Computed values

According to PBEsol, Pd8Ni3Pt in P1, no. 1 has an avg. distance from Pt to its 11 NNs of 2.648 Å.